First-principles data

With binary-encounter-Bethe (BEB) theory on G0W0 levels//ωB97X-D3(BJ), we obtain for gaseous Ni(EtCp)2 (name: bis(ethylcyclopentadienyl)nickel) (remark: not checked against measurements) a total electron-impact ionization cross section at 50 eV of 37.1 Å², a total electron-impact ionization cross section at 70 eV of 39.4 Å², a total electron-impact ionization cross section at 100 eV of 38.7 Å², a total electron-impact ionization cross section at 200 eV of 31.4 Å², a total electron-impact ionization cross section at 500 eV of 18.9 Å² and a total electron-impact ionization cross section at 1000 eV of 11.6 Å².

With r²SCAN+rVV10, we obtain for the etch step (*Ge)(*GeH)Ge(OH)2 + H2O(g) + H2O(g) → (*Ge)Ge(OH)3 + *GeH2 + H2O(g) (H2O breaking the Ge-Ge chain bond, with a second H2O as the proton's relay; once the site has reacted with 1 H2O) on hydrogen-terminated germanium (110) with one Ge-H bond per top-layer atom (1.36 nm² surface cell) a ZPVE correction to ΔE_coads of the two molecules in the pre-reaction state of 0.20 eV and a zero-point energy correction to the reaction energy from separated reactants to separated products of 0.00 eV.

With rev-vdW-DF2//r²SCAN+rVV10, we obtain for the etch step (*Ge)2(*SiH)Ge• + CCl4(g) → (*Ge)2(*SiH)GeCl + CCl3(g) (the dangling bond taking Cl from CCl4) on Si0.5Ge0.5(100)-(2×1), with one H on each dimer atom (1.22 nm² cell) (remark: r2SCAN+rVV10 missed its lab check on barriers; one random arrangement of the alloy; semilocal DFT tends to lower or remove radicals' barriers) a ΔE‡ relative to the adsorbed reactants of 0.00 eV, an E(TS) − E(separated reactants) of -0.34 eV, a ΔE‡_rev (adsorbed products → TS) of 0.66 eV and an overall activation barrier including desorption (largest uphill energy difference from any state to a later one) of 0.23 eV.

With DFT-r2SCAN, we obtain for vacancy-assisted Na migration in iridium monosilicide in #62 (substitutional on the Si site, paired with a Si vacancy, b < a < c setting) a net Bader charge of the Na atom in the transition state of 0.75 e, a μ(Na) at the transition state of 0 Bohr magnetons, a defect relaxation volume in the saddle-point configuration of 4.9 Å^3, a shortest Na–Si separation in the transition-state geometry of 2.51 Å and a shortest Na–Ir separation in the transition-state geometry of 2.52 Å.